SOGGA11 gives Na2RhO2F [P-3m1] an arithmetic mean of the Voigt and Reuss shear moduli of 53.39 GPa, a Young's modulus (Voigt–Reuss–Hill average) of 132.8 GPa, a single-crystal elastic constant C11 of 189.0 GPa, a single-crystal elastic constant C12 of 50.93 GPa and a single-crystal elastic constant C13 of 42.42 GPa.
PET-MAD-S 1.6 (machine-learned potential) predicts that orthorhombic InZnPtRh [Pmmm] has an arithmetic mean of the Voigt and Reuss shear moduli of 59.25 GPa, a Young's modulus (Voigt–Reuss–Hill average) of 157.9 GPa, a Poisson's ratio from the Hill-averaged bulk and shear moduli of 0.333, an aggregate compressional wave velocity V_P of 4.279 km s⁻¹, a v_t (polycrystal) of 2.143 km s⁻¹ and a Debye temperature Θ_D from the average sound velocity of 287.7 K.
DFT (PBEsol) gives trigonal VMnInF6 [P312] an arithmetic mean of the Voigt and Reuss shear moduli of 11.11 GPa, a Young's modulus (Voigt–Reuss–Hill average) of 30.11 GPa, a single-crystal elastic constant C11 of 69.31 GPa, a single-crystal elastic constant C12 of 44.56 GPa, a single-crystal elastic constant C13 of 23.31 GPa and a single-crystal elastic constant C33 of 31.81 GPa.
rigid-ion Morse (force field) predicts that monoclinic NiZn5O6 [C2/m] has an arithmetic mean of the Voigt and Reuss shear moduli of 114.3 GPa, a Young's modulus (Voigt–Reuss–Hill average) of 286.0 GPa, a Poisson's ratio from the Hill-averaged bulk and shear moduli of 0.251, an aggregate compressional wave velocity V_P of 6.843 km s⁻¹, a v_t (polycrystal) of 3.946 km s⁻¹ and a Debye temperature Θ_D from the average sound velocity of 625.3 K.
r²SCAN+rVV10 predicts that Zr2SnSe3Te3 [P3m1] has an arithmetic mean of the Voigt and Reuss shear moduli of 16.41 GPa, a Young's modulus (Voigt–Reuss–Hill average) of 41.44 GPa, a single-crystal elastic constant C11 of 87.99 GPa, a single-crystal elastic constant C12 of 25.28 GPa, a single-crystal elastic constant C13 of 9.03 GPa and a single-crystal elastic constant C33 of 33.72 GPa.
SevenNet-l3i5 (machine-learned potential) predicts that MgLa2YN [P4/mmm] has an arithmetic mean of the Voigt and Reuss shear moduli of 19.18 GPa, a Young's modulus (Voigt–Reuss–Hill average) of 51.08 GPa, a single-crystal elastic constant C11 of 114.2 GPa, a single-crystal elastic constant C12 of 38.61 GPa, a single-crystal elastic constant C13 of 40.76 GPa and a single-crystal elastic constant C33 of 44.40 GPa.
r2SCAN meta-GGA gives cotunnite-type SrH2 an arithmetic mean of the Voigt and Reuss shear moduli of 26.70 GPa, a Young's modulus (Voigt–Reuss–Hill average) of 65.42 GPa, a Poisson's ratio from the Hill-averaged bulk and shear moduli of 0.225, an aggregate compressional wave velocity V_P of 4.747 km s⁻¹ and a v_t (polycrystal) of 2.827 km s⁻¹.
PET-MAD-S 1.6 (machine-learned potential) predicts that ZrNb2 [Cmcm] has an arithmetic mean of the Voigt and Reuss shear moduli of 19.06 GPa, a Young's modulus (Voigt–Reuss–Hill average) of 53.90 GPa, a Poisson's ratio from the Hill-averaged bulk and shear moduli of 0.414, an aggregate compressional wave velocity V_P of 4.104 km s⁻¹, a v_t (polycrystal) of 1.572 km s⁻¹ and a Debye temperature Θ_D from the average sound velocity of 195.9 K.